Compound	Space group	System	lab value	Theory	Remark	Result
Sn2Ge2SSe7	No. 1	aluminum replacing germanium (Al_Ge) (next to 6 Se), on 1 of 4 sublattice sites	-	rVV10	doubtful: it relaxed to a cell whose proportions differ from the given one's by over 8%	density of states within about 0.4 eV of the Fermi level 0.464 states/eV per atom
Sc3CoAl3Sn2	No. 189	-	-	DFT (PBEsol)	without LO-TO splitting	highest zone-center phonon 373 cm-1
orthorhombic ZnSiN2	-	gold replacing silicon (Au_Si), on 1 of 8 sublattice sites	-	HSE06 hybrid DFT	-	lattice constant a 5.328 Å; lattice constant b 6.309 Å; lattice constant c 5.086 Å; mean distance from the doped site to its 4 nearest neighbours 2.083 Å; change in volume per atom 3.768 %
β-GaS	P63/mmc	Ta substituting for Ga, 1 in 16	undoped GaS (P63/mmc): band gap = 2.5 eV	r²SCAN+D3(BJ)-ATM	-	calculated widest gap near the Fermi level 0.457 eV; calculated gap between filled and empty levels 0.346 eV